Calculated properties

| Crystal | Symmetry | System | Method | Remark | Result |
|---|---|---|---|---|---|
| tungsten on the hafnium site near the a-HfO2/1L-WSe2 interface | - | at a depth of 3.4 Å in amorphous HfO2 from interface 1, 6-fold coordinated by O | r²SCAN+rVV10 | one site in one model; the same calculation in HSE06 missed its lab check | (+2/+1) charge transition level above the VBM of monolayer WSe2 0.42 eV; (+1/0) charge transition level above the VBM of monolayer WSe2 1.08 eV |
| amorphous Ga-Zn oxide (Ga:Zn = 1:2) | - | O atom (neighbours Ga at 1.80 Å (which has 4 O), Zn at 1.91 Å (4 O), Zn at 1.92 Å (4 O)), defect-free, quenched sample 5 | DFT (r2SCAN) | not checked against measurements; a learned potential made the glass | O 1s BE shift (initial state only) vs. mean O BE of the defect-free film -0.80 eV |
| gas-phase dissociative ionization e⁻ + As(NH2)(NHtBu)2 → As(NHtBu)2⁺ + NH2 + 2 e⁻ | - | - | r²SCAN-D4//ωB97X-D3(BJ) | not checked against measurements | thermochemical threshold Eth(0 K) 8.26 eV |
| Al(N(CH3)2)3 adsorbed on Al-terminated D023-ZrAl3(110) | - | - | optB88-vdW//rev-vdW-DF2 | the same calculation in rev-vdW-DF2 missed its lab check on binding energies | harmonic-oscillator adsorption free energy at 10 Pa, 200 °C -1.36 eV; harmonic-oscillator adsorption free energy at 10 Pa, 300 °C -1.04 eV; harmonic-oscillator adsorption free energy at 10 Pa, 400 °C -0.73 eV |
| GaAs (111)B (clean, 2x2 reconstruction) | - | reaction Ga(C2H5)3(g) → Ga(C2H5)2* + C2H5* (dissociative adsorption) at two atoms of one trimer (bare As and bare As), surface cell area 1.66 nm² | rev-vdW-DF2//r²SCAN+rVV10 | r2SCAN+rVV10 missed its lab check on barriers | Ea from the adsorbed state 1.21 eV; transition-state energy relative to the separated reactants 0.50 eV; overall energy barrier (largest rise from any state to a later one) 1.21 eV |
| SiH3Cl adsorbed on the Si-terminated (011) surface of MnP-type RhSi (axes b < a < c) with 20.2 Rh per nm² adsorbed beforehand | - | 1.58 nm² surface supercell | rev-vdW-DF2 | an adsorbed state may be short-lived; it may split as it lands | q_Bader(ads) 0.06 e; Δφ on adsorption -0.46 eV; highest unscaled harmonic adsorbate frequency ω_max 2215 cm^-1 |
| uncovered (111) face of aluminum | - | band of the skeletal bend at C bonded to Mo and O (mixed with the skeletal bend at Mo bonded to three Al and five C; the 4th highest in wavenumber of 4 such; one mode per cell) at the reacting site after the step Mo(CO)6 → Mo(CO)5* + CO*, 1.1 nm² supercell | r²SCAN+rVV10 | the product may have lower forms | contrib. of named motion to band 73 % |
| non-crystalline In–Ga–Zn oxide with [In]:[Ga]:[Zn] = 1:2:1 | - | Ga atom (with a share of the trapped electrons; neighbours O at 1.85, 1.88 and 1.89 Å; nearest metal Ga at 2.47 Å; 1.59 Å from the defect) at an O vacancy (charge 0; the missing O was bonded to 1 In and 2 Ga; nearest metals Ga at 1.6 Å, Ga at 1.6 Å, In at 2.9 Å, Ga at 3.1 Å and Zn at 3.1 Å) | LAK ΔSCF on r²SCAN geometries | not checked against measurements; a learned potential made the glass | Ga 2p core-level shift (CLS) from the mean Ga binding energy in the pristine film -0.70 eV |
| Al substituting for Ga near the pseudomorphic Al0.25Ga0.75N/GaN(0001) interface | - | 1.0 Å into the GaN from interface 1, the Ga face, (0001), of GaN against Al0.25Ga0.75N, at a site bonded to 4 N, Fermi level at the VBM of GaN, against fcc Al and α-Ga | DFT (r2SCAN) | one site in one model; not checked against measurements | formation energy of the defect with charge q = 0 -1.92 eV |
| excess Co atom in non-crystalline Al3O3N | - | charge state +1, averaged over the lowest-energy site in each cell | DFT (r2SCAN) | this method missed its lab check; a learned potential made the glass | shortest interatomic distance from Co 2.00 Å |
| Si–F bond cleavage in Si(OH)3-F by OH⁻ in aqueous solution | - | 6 additional explicit H₂O, etchant at 1 mol L⁻¹, associative reaction path | ωB97M-V/SMD//B3LYP-D4 | this method missed its lab check | electronic energy ΔE of the prereaction complex referenced to the free reactants -101.1 kJ mol⁻¹; electronic energy of the first transition state (Si–O bond formation with hydrogen transfer) with respect to the isolated reactants -45.5 kJ mol⁻¹; electronic energy of the intermediate adduct with respect to the isolated reactants -107.0 kJ mol⁻¹; second-step (Si–F bond scission) transition-state electronic energy relative to the reactants at infinite separation -80.2 kJ mol⁻¹; electronic energy of the product complex relative to the isolated reactants -113.4 kJ mol⁻¹ |
| non-crystalline In–Ga–Zn oxide with [In]:[Ga]:[Zn] = 1:4:1 | - | O atom (bonded to 3 In and 1 Ga; 3.62 Å from the defect) at an O vacancy (charge 0; the missing O was bonded to 1 In, 2 Ga and 1 Zn; nearest metals Ga at 1.5 Å, Zn at 1.8 Å, In at 2.3 Å, Ga at 2.8 Å and Zn at 3.1 Å) | DFT (r2SCAN) | not checked against measurements; a learned potential made the glass; with the core hole its sign may differ | O 1s BE shift (initial state only) vs. mean O BE of the defect-free film 0.18 eV; initial-state ΔBE(O 1s) vs. the same atom without the defect 0.20 eV |
| transition state 2 of the Si(OSiH3)(OH)2-OSiH3 + OH⁻ reaction in aqueous solution (Si–O scission, cluster model of SiO2) | - | no further explicit waters, etchant at 1 mol/L, associative path; at this point: Si-O breaks | ωB97M-V/SMD//B3LYP-D4 | - | Si-O Wiberg bond order (bond to the leaving group) 0.22; intrinsic atomic orbital (IAO) charge on the Si center 1.89 e; IAO partial charge of the leaving oxygen atom -1.11 e |
| bare α-Al2O3(0001) | - | N atom (bonded to H and 2 C, and to Al of the surface) of intact adsorbed HNEtMe, coverage 0.73 per nm² | r²SCAN on r²SCAN+rVV10 geometries | - | ground-state QTAIM charge of N -1.29 e; Bader charge on N in the core-hole state, including the charge of the hole -1.23 e; increase in the adsorbate's Bader electron population with the core hole (an overestimate of the charge transfer) 0.11 |
| oxygen vacancy with an added hydrogen atom near the interface of monoclinic HfO2(001) deposited on amorphous SiO2 | - | m-HfO2 side of interface 1, defect-interface separation 0.7 Å | hybrid DFT (HSE06) | one site in one model; the passivant doesn't stay bonded at the defect; its depth differs with its charge | net spin magnetic moment in charge state +3 0.00 μB; nearest-neighbour distance of the H atom (H–O), q = +3 0.964 Å; intrinsic atomic orbital charge, H atom, q = +3 0.40 e |
| fluorinated m-HfO2(-111) with 18.3 F/nm² | - | ligand transfer F* + SnCl4 → Cl* + SnFCl3, which hands Cl to a top Hf atom (originally bonded to 5 F and 3 O), surface unit cell of 1.31 nm² | r²SCAN+rVV10 | this method missed its lab check on barriers; a higher saddle may lie on the way; a lower path may exist; a more strongly bound state lies off this path; the saddle may be that of another motion; the starting site has a lower form; the surface is metastable, as it has a lower form | overall energy barrier, desorption included (largest energy rise from any state to any later state) 1.30 eV |
| Si(100)-(2×1):F with F–Si–Si–F dimers | - | N atom (in C2H8NSi; bonded to 2 C and Si) of reacted SiH3(NMe2) (split into C2H8FNSi (with F from the slab, with no bond to the surface) and H (on Si)), surface coverage 0.85 nm⁻² | r²SCAN on r²SCAN+rVV10 geometries | other products may be lower | ground-state QTAIM charge of N -1.58 e; Bader charge on N in the core-hole state, including the charge of the hole -1.34 e; increase in the adsorbate's Bader electron population with the core hole (an overestimate of the charge transfer) 0.09 |
| c-BN | - | carbon at the boron position neighboring oxygen at the nitrogen position, charge 0, C3v symmetry, atom: the defect's O, with 3 B as neighbours | DFT (r2SCAN) | - | largest wavenumber from the one-atom partial Hessian (rest of the lattice frozen) 734 cm^-1; single-atom vibrational frequency along the axis of intermediate stiffness with all other atoms frozen 732 cm^-1; Einstein wavenumber along the softest principal axis (all other atoms fixed) 619 cm^-1 |
| the aqueous reaction SiF3(NHCH3) + H3PO4 → CH3(NH2) + SiF3(OP(O)(OH)2) | - | undissociated molecules at 1 mol/L in pure water, no explicit solvent | PBE0-D3(BJ)/SMD//B3LYP-D4 | checked against only a few measurements | free-energy change ΔG from reactants to products at 25 °C -12.5 kJ mol⁻¹ |
| aqueous cleavage of the B-N bond of B(NH2)2-NHB(NH2)2 (a cluster model of boron nitride) by water, assisted by H3PO4 | - | with 3 extra explicit water molecules and 1 M etchant, via an associative route other than the lowest route identified | r²SCAN-D4/SMD//B3LYP-D4 | this method missed its lab check | Gibbs free energy of activation ΔG‡ at 25 °C for the greatest climb from the reactants or any previously reached minimum 58.6 kJ mol⁻¹ |
| hydroxylated monoclinic ZrO2(-111) surface (4.5 bridging OH/nm²) | - | surface Zr atom (bonded to 6 O, and to F of the adsorbate; 1.6 Å below the adsorbate-free surface's top heavy atom) beside intact adsorbed XeF2, surface coverage 0.75 nm⁻² | r²SCAN+rVV10 | at best metastable, as a reacted form is lower | minimum Zr–O bond length 2.02 Å; max. Zr-O bond distance 2.35 Å; distance from surface Zr to the bonded F atom of the adsorbate 2.36 Å |
| an O vacancy near the interface of SiO2 on Si0.5Ge0.5(001) strained to Si | - | 0.4 Å into the amorphous SiO2 from interface 1, at a site bonded to 2 Si | DFT (r2SCAN) | one site in one model; shallow levels aren't counted | stable charge state across the Si0.5Ge0.5 band gap 0.00 e |
| a-In-Ga-O (cation ratio In:Ga = 1:2) | - | O atom (bonded to 2 In and 2 Ga; 3.71 Å from the defect) at an O vacancy holding one H (charge -1; as H on metal; the missing O was bonded to 1 In and 3 Ga; nearest metals Ga at 1.4 Å, Ga at 2.0 Å, Ga at 2.3 Å, In at 3.1 Å and Ga at 3.3 Å) | LAK on r²SCAN geometries | such values missed their lab check; a learned potential made the glass; metals trap two of the electrons, and in HSE06 such forms are almost never as stable as charge +1 | ¹⁷O quadrupole coupling constant (C_Q) -3.79 MHz |
| reactant complex of the gas-phase oxidative addition Ir(EtCp)(CO) + SiH2Cl2 → Ir(SiH2Cl)(EtCp)Cl(CO) | - | S = 1 | PW6B95-D3(BJ)//ωB97X-D3(BJ) | not checked against measurements; strong spin-orbit coupling is left out | relative enthalpy at 298 K (vs. separated reactants) -32.1 kJ mol⁻¹ |
| TS1 for aqueous H2O2 oxidation of the Si-Si bond in the silicon cluster Si(SiH3)(OH)2-SiH3 | - | 4 further explicit waters, etchant at 1 mol/L, multistep oxidation; at this point: Si-O forms and H transfer | ωB97M-V/SMD//B3LYP-D4 | - | WBI(Si–Si_leaving) 0.89; intrinsic atomic orbital (IAO) charge on the Si center 1.08 e; IAO partial charge of the leaving silicon atom 0.30 e; Wiberg bond order of the Si–O bond being formed 0.37 |
| NbOI2-type phase of monolayer NbOI2 | - | ε_biaxial = +1%, optimised from a polar initial guess | DFT (r2SCAN) | not checked against measurements | 2D stress along the M–O chain axis (+ = tension) 0.83 N/m; σ^2D along the halogen-bridged axis (positive if tensile) 0.73 N/m |
| gaseous Co(EtCp)(OH)⁺ | - | singlet, cation of: (ethylcyclopentadienyl)(hydroxo)cobalt | PBE0-D3(BJ)//ωB97X-D3(BJ) | the triplet is spin-contaminated, so the true gap may differ much; a ground state's spin is unsure | singlet–triplet splitting ΔEST (triplet minus singlet, no ZPE) 0.10 eV |
| one Cd atom on free-standing pristine monolayer GaS | - | - | HSE06+rVV10 on r²SCAN+rVV10 geometries | the same calculation in r2SCAN+rVV10 missed its lab check | E_sheet + E_free atom − E_sheet+atom at the most stable site 0.16 eV; energy of the transition state for crossing the sheet, with the free atom as zero 2.54 eV |
| P-site-doped AlP (F-43m) with 7.6×10²⁰ Se atoms per cm³ (3.12% of that sublattice) | - | neutral dopants in a periodic supercell, undoped r2SCAN lattice parameters, without SOC | TASK on r²SCAN geometries | not checked against measurements | penetration of the Fermi level into the rigid conduction band of the undoped host filled with as many electrons 0.370 eV; density of states at the Fermi energy for a rigid-band model of the pristine host with equal electron density 3.5e+21 per eV per cm³ |
| HfZrO4 | Pc | Ta on Hf's site next to interstitial O, polar orthorhombic phase, Hf and Zr in alternate (001) planes, charge -2, spin 1/2, about C1 symmetry, nucleus: Hf with 8 O at 2.10 to 2.59 Å, 3.32 Å from the atom with the most spin | r²SCAN on HSE06 geometries | hardly checked against measurements for such a metal; the isotropic part lacks core polarization | ¹⁷⁷Hf Fermi contact hyperfine interaction -9.69 MHz; ¹⁷⁷Hf dipolar HFC A_dip (A∥ = A_iso + 2A_dip) 1.03 MHz |
| wurtzite GaN | - | beryllium at the gallium position neighboring phosphorus at the nitrogen position, charge 0, spin 1/2, about Cs symmetry, nucleus: N with 1 Be at 1.73 Å and 3 Ga at 1.96 to 1.97 Å, 2.99 Å from the atom with the most spin, mean of 2 alike | hybrid DFT (HSE06) | - | isotropic ¹⁴N hfcc 10.6 MHz; dipolar hyperfine coupling T of ¹⁴N (A∥ = A_iso + 2T) 3.88 MHz; ¹⁴N nuclear quadrupole coupling constant -0.89 MHz; electric field gradient asymmetry parameter 0.72; local spin population from Voronoi analysis 0.074 electrons; local s-channel spin population (PAW-sphere projection) 0.004 electrons |
| bilayer of HfSSe (S-Hf-Se from the bottom) sliding from AbC AbC to AbC BcA stacking | - | site letters run upward through the stack, cations lowercase and anions uppercase | DFT (LDA) | not checked against measurements | peak interlayer shear stress (AbC AbC start) 611 MPa |